{"formula": "O-precovered Ru(0001) (0.25 ML, hcp sites, 2×2)", "case": "C atom (bonded to 4 C; one of 2 alike) of intact adsorbed 2,2,6,6-tetramethyl-3,5-heptanedione (enol), surface concentration Γ = 0.57 nm⁻²", "xc": "r2SCAN ΔSCF on r2SCAN+rVV10 geometries", "remark": "its lab check passed, but had no case like this", "core-level C 1s binding energy (from the Fermi level, calibrated to one measured line) [eV]": 285.54}
{"formula": "cubic Y2O3", "sg": "Ia-3", "case": "Si on Y's site next to interstitial H, charge 0, on the Y site with 6 O at 2.28 Å, atom: O with 3 Y at 2.12 to 2.20 Å, 2.5 Å from the defect", "xc": "DFT (r2SCAN)", "Bader charge of O (ground state) [e]": -1.41, "change in the Bader charge of O (from the perfect crystal) [e]": 0.06}